Crystal	Symmetry	Case	expt.	Functional	Result
monoclinic Co2TiScSi2(100) surface	P21/m	-	-	DFT (r2SCAN)	surface energy 1.81 J/m²
monoclinic BeGeSi29N40	Pm	-	-	DFT (r2SCAN)	formation energy -1.22 eV per atom
monoclinic Ag14Li3IBr18	Cm	-	-	hybrid DFT (HSE06)	calculated band gap 1.96 eV
Lu2Be2SiO7	P-421m	-	-	DFT (r2SCAN)	shear modulus 98 GPa; Young's modulus 248 GPa
orthorhombic AlMgSbSe	Pca21	-	-	r²SCAN+rVV10	formation energy -0.78 eV per atom
monoclinic Al8Ga8Mg7EuO32	C2	-	-	DFT (r2SCAN)	volume 9.9 Å³ per atom
monoclinic Os3CoAs8	P2/m	-	-	DFT (r2SCAN)	formation energy -0.27 eV per atom
monoclinic InCuSe2	P2/m	ion: Cu, by: vacancy, directions: 1	-	a learned potential (on structures that it relaxed and DFT didn't)	migration barrier for Cu by vacancies along the easiest path, by a learned potential 0.63 eV
tetragonal GaInN2	P-4m2	-	-	DFT (r2SCAN)	net magnetic moment 0.00 μB per atom
monoclinic WHf2C3(131) surface	C2/m	-	-	DFT (r2SCAN)	surface energy 1.61 J/m²
cubic AlCo2Pa(331) surface	Fm-3m	-	-	DFT (r2SCAN)	surface energy 1.47 J/m²
tetragonal Ni4ScGe2(210) surface	P42/mnm	NSP calculation	-	DFT (r2SCAN)	work function 4.18 eV
monoclinic MoWO6(100) surface	P21/m	-	-	r²SCAN+U+rVV10	surface energy 0.22 J/m²
orthorhombic Cs5BC5(010) surface	C2221	-	-	r²SCAN+rVV10	surface energy 0.09 J/m²
orthorhombic HgBa2LiPSF2(121) surface	P2221	-	-	DFT (r2SCAN)	surface energy 0.50 J/m²
PdO2	Pnnm	-	-	DFT (r2SCAN)	shear modulus 93 GPa; Young's modulus 243 GPa
Mo2CoGa3	P4132	-	-	DFT (LDA)	formation energy -0.20 eV per atom
monoclinic V2TiN3	C2/m	-	-	DFT (r2SCAN)	net magnetic moment 0.00 μB per atom
rhombohedral HfSc3N	R-3m	-	-	DFT (r2SCAN)	states at Fermi level 0.556 per eV per atom
Sc7As3Se	P4/nmm	-	-	DFT (r2SCAN)	elongation of the equilibrium shape 1; flatness of the equilibrium shape 1.39; share of the equilibrium shape on its main form of face 43 %; mean surface energy of the equilibrium shape 0.92 J/m²; formation energy of a 5 nm particle -1.059 eV per atom; sphericity of the equilibrium shape 0.88
NaLiRh5CuAu4In20	Cm	-	-	DFT (r2SCAN)	volume 21.2 Å³ per atom
Cs2AuH2	I4/mmm	(105) surface	-	r²SCAN+rVV10	surface energy 0.18 J/m²
monoclinic ZrYF7	P21	-	-	DFT (r2SCAN)	volume 15.5 Å³ per atom
Zr3NbAs4	Pm-3m	(100) surface	-	DFT (r2SCAN)	surface energy 0.70 J/m²
monoclinic Pt2GeSi(100) surface	P21/c	-	-	DFT (r2SCAN)	work function 4.76 eV
scheelite-type MoPbO4	-	-	density = 6.95 g/cm³ (tetragonal 4/m, single crystal)	hybrid DFT (HSE06)	calculated least direct gap 4.12 eV; density 6.70 g/cm³; energy above competing phases -75 meV/atom
monoclinic YOBr	C2/m	-	-	DFT (r2SCAN)	net magnetic moment 0.00 μB per atom
rhombohedral Al3CuTi2	R-3m	-	-	DFT (r2SCAN)	shear modulus 93 GPa; Young's modulus 225 GPa
LiTi2TaN4	Pmma	-	-	DFT (r2SCAN)	volume 9.5 Å³ per atom
orthorhombic Hg9Rh12Ru3Pr4B8	Cmmm	-	-	DFT (r2SCAN)	density 11.26 g/cm³; states at Fermi level 0.389 per eV per atom
orthorhombic SO2(211) surface	Aea2	-	-	DFT (r2SCAN)	surface energy 0.10 J/m²
orthorhombic Al2BiYO6	Pmc21	-	-	DFT (r2SCAN)	net magnetic moment 0.00 μB per atom